Calculated properties

Calculations on ordered Sn$_{0.375}$Ge$_{0.625}$ (#8) (+3% equibiaxial strain in (001), other strain components zero) with rSCAN yield a D(E) averaged from about 0.2 eV below to about 0.2 eV above E$_{F}$ of 0.051 states/eV per atom.
With r²SCAN, we obtain for Ga$_{3}$La$_{2}$Ca (#123) (-2.4% strain applied along the [001] axis) a D(E) averaged from about 0.2 eV below to about 0.2 eV above E$_{F}$ of 0.614 states/eV per atom, an E(ε) − E(0) of 1.557 meV per atom and a uniaxial stress (tension positive) of -1.100 GPa.
With HSE06, we obtain for AlSc$_{2}$Mg (#225) a D(E) averaged from about 0.2 eV below to about 0.2 eV above E$_{F}$ of 0.420 states/eV per atom and a mean Fermi velocity ⟨v$_{F}$⟩ of 5.145 10⁵ m/s.
With PBEsol, we obtain for RhTa$_{5}$ (#65) a D(E) averaged from about 0.2 eV below to about 0.2 eV above E$_{F}$ of 0.744 states/eV per atom, a VRH shear modulus G of 73.10 GPa, a Young's modulus (Voigt–Reuss–Hill average) of 198.0 GPa, a ħω_p (directional average) of 5.669 eV, an orientation-averaged ρλ product of 8.977 10⁻¹⁶ Ω m² and a Poisson's ratio (Voigt–Reuss–Hill average) of 0.354.
With LDA, we obtain for CuGePS (#160) (under +1.12% shear between [1$\bar{1}$00] and [11$\bar{2}$0]) a D(E) averaged from about 0.2 eV below to about 0.2 eV above E$_{F}$ of 0.078 states/eV per atom.
Calculations on SnHf$_{2}$Mg (#123) with PBEsol yield a D(E) averaged from about 0.2 eV below to about 0.2 eV above E$_{F}$ of 0.777 states/eV per atom, a mean Fermi velocity ⟨v$_{F}$⟩ of 4.359 10⁵ m/s, a VRH shear modulus G of 52.86 GPa, a Young's modulus (Voigt–Reuss–Hill average) of 134.4 GPa, an elastic tensor component C$_{11}$ of 140.7 GPa and an elastic tensor component C$_{12}$ of 82.39 GPa.
With LDA, we obtain for AgRu$_{5}$W$_{2}$ (#38) a D(E) averaged from about 0.2 eV below to about 0.2 eV above E$_{F}$ of 0.809 states/eV per atom.
With HSE06, we obtain for Sn$_{2}$AsSe (#166) (cell parameters taken from Sn$_{2}$AsTe) a D(E) averaged from about 0.2 eV below to about 0.2 eV above E$_{F}$ of 0.504 states/eV per atom and a mean Fermi velocity ⟨v$_{F}$⟩ of 6.886 10⁵ m/s.
Calculations on GaPd$_{2}$Y$_{3}$ (#123) with rVV10 yield a D(E) averaged from about 0.2 eV below to about 0.2 eV above E$_{F}$ of 0.602 states/eV per atom.
Calculations on SnTe (#131) with rev-vdW-DF2 yield a D(E) averaged from about 0.2 eV below to about 0.2 eV above E$_{F}$ of 0.720 states/eV per atom.
With HSE06, we obtain for Si$_{2}$Se$_{3}$ (#166) a D(E) averaged from about 0.2 eV below to about 0.2 eV above E$_{F}$ of 0.256 states/eV per atom.
Calculations on Ta4ZrRh (P4/mmm) with HSE06 yield a D(E) averaged from about 0.2 eV below to about 0.2 eV above E$_{F}$ of 0.750 states/eV per atom.
With r²SCAN, we obtain for TaTiSb (#139) a D(E) averaged from about 0.2 eV below to about 0.2 eV above E$_{F}$ of 0.574 states/eV per atom.
Calculations on Ga$_{4}$Pt$_{2}$ZrHf (#38) (at 4 GPa) with PBEsol yield a D(E) averaged from about 0.2 eV below to about 0.2 eV above E$_{F}$ of 0.370 states/eV per atom.
Calculations on Nb5Mo3 (P4/mmm) (at 1.5 GPa) with HSE12s yield a D(E) averaged from about 0.2 eV below to about 0.2 eV above E$_{F}$ of 0.732 states/eV per atom.
Calculations on Cu$_{7}$Ru (#225) with HLE17 yield a D(E) averaged from about 0.2 eV below to about 0.2 eV above E$_{F}$ of 0.446 states/eV per atom.
Calculations on AgRu$_{5}$MoW (#38) with r²SCAN yield a D(E) averaged from about 0.2 eV below to about 0.2 eV above E$_{F}$ of 0.737 states/eV per atom.
With OFR2, we obtain for AlPtRuTi (#99) a D(E) averaged from about 0.2 eV below to about 0.2 eV above E$_{F}$ of 0.433 states/eV per atom and a mean Fermi velocity ⟨v$_{F}$⟩ of 3.355 10⁵ m/s.
Calculations on Si3Se4 (C2/m) with HSE06 yield a D(E) averaged from about 0.2 eV below to about 0.2 eV above E$_{F}$ of 0.248 states/eV per atom.
With BLYP, we obtain for WRuAg2 (Cmcm) a D(E) averaged from about 0.2 eV below to about 0.2 eV above E$_{F}$ of 0.574 states/eV per atom.
With MS2, we obtain for Ga$_{2}$Rh$_{3}$Nb (#123) (cell parameters taken from VRh$_{3}$Ga$_{2}$) a D(E) averaged from about 0.2 eV below to about 0.2 eV above E$_{F}$ of 0.290 states/eV per atom.
With PBEsol, we obtain for AuNb$_{3}$ (#223) a D(E) averaged from about 0.2 eV below to about 0.2 eV above E$_{F}$ of 1.388 states/eV per atom.
With LDA, we obtain for NiCo$_{4}$ (#71) (+2.4% equibiaxial strain in (100), other strain components zero) a D(E) averaged from about 0.2 eV below to about 0.2 eV above E$_{F}$ of 1.245 states/eV per atom, a degree of spin polarisation around E$_{F}$ of -73.73 % and a max. atomic spin moment m$_{s}$ of 1.643 Bohr magnetons.
With LAK, we obtain for Nb2CSb MAX phase (P63/mmc) a D(E) averaged from about 0.2 eV below to about 0.2 eV above E$_{F}$ of 0.526 states/eV per atom.